First-principles data

At the RPBE//rev-vdW-DF2 level, the reaction CCH2CHCCCHCHC* → CH2CHCCCHCHC* + C* on Ir(100) shows an energy barrier for the surface reaction from the adsorbed initial state of 1.70 eV. At the RPBE//rev-vdW-DF2 level, the transfer of the cyclo[C(CHCH3)CHCHCHCH] ligand from Rh(cyclo[C(CHCH3)CHCHCHCH])(chd)* to the Rh(111) surface, leaving Rh(chd)* (chd: 1,3-cyclohexadiene) (remark: an adsorbate's ring lies on the surface, and has nearly left its metal) shows an energy barrier for the surface reaction from the adsorbed initial state of 0.57 eV.